Compound  Space group  Case  Theory  Cell length a [Å]  Lattice parameter c [Å]  Mean distance between the dopant and its 3 nearest neighbours [Å]  Relative change in mean atomic volume [%]
Sc1 Si1 Zn1  P-6m2  As_Si defect, 1 in 12  DFT (PBE)  4.028  3.737  2.387  5.959